HSE06 run on Pd2P(111) (Fm-3m), 16.3 Å thick layer finished: calculated electronic band gap = 0.00 eV
HSE12s run on Y3Si (Pnma), (010) surface, 9.0 Å film finished: calculated electronic band gap = 0.00 eV
HSE06 run on Fe3B4(010) (Immm), 5.9 Å thick layer finished: calculated electronic band gap = 0.00 eV
HSE06 run on Ti2Co2Pd(101) (P4/mbm), 6.6 Å thick layer finished: calculated electronic band gap = 0.00 eV
HSEsol run on palladium(0001) (R-3m), 6.8 Å thick layer finished: calculated electronic band gap = 0.00 eV [measured: bulk Pd (phase not stated): band gap 0 eV (a metal, no gap)]
PBEsol run on strontium monofluorophosphate(001) (P21/c), 6.9 Å thick layer finished: calculated electronic band gap = 5.06 eV
LDA run on MgRh4Zn2Ge (P4/mmm) finished: calculated electronic band gap = 0.00 eV
rev-vdW-DF2 run on In2Se5 (Cc) finished: calculated electronic band gap = 0.87 eV
LDA run on GaAl4P2As3(11-20) (R3m), 5.9 Å thick layer finished: calculated electronic band gap = 0.37 eV
LDA run on Lu2CCl2 (R-3m) finished: calculated electronic band gap = 0.82 eV
HSE06 run on Mg4MnPd5(110) (P4/mmm), 4.3 Å thick layer (remark: not the ground state) finished: calculated electronic band gap = 0.00 eV
HISS+SOC run on KIrS2(11-20) (R3m), 16.6 Å thick layer finished: calculated electronic band gap = 1.83 eV
HSE06 run on Pd2CuAl3(101) (P4/mmm), 8.6 Å thick layer finished: calculated electronic band gap = 0.00 eV
r2SCAN run on Sc2V2O7(010) (C2/m), 8.9 Å thick layer (remark: doubtful: the cells may differ in a second way, such as a distortion that only some of them made, so their differences needn't come from the stated change) finished: calculated electronic band gap = 0.33 eV
HSE06 run on La2TiZnAs2O2 (P-4m2) finished: calculated electronic band gap = 0.00 eV
r2SCAN run on Ca5PdAu4 (P4/mmm) finished: calculated electronic band gap = 0.00 eV